First-principles data

the Σ3 (110)/(114)[1-10] asymmetric tilt grain boundary in fcc Al by PBEsol (remark: not checked against measurements) → separation energy 2.01 J m⁻²
CH3O(ads) on Mo(110), 1.12 nm² cell by rev-vdW-DF2 → Φ at 7.1 adsorbates per nm² 2.38 eV, mean Bader charge per adsorbate at 7.1 per nm² -0.67 e, Φ at 8.9 adsorbates per nm² 2.28 eV, mean Bader charge per adsorbate at 8.9 per nm² -0.65 e, Φ at 10.7 adsorbates per nm² 2.17 eV, mean Bader charge per adsorbate at 10.7 per nm² -0.64 e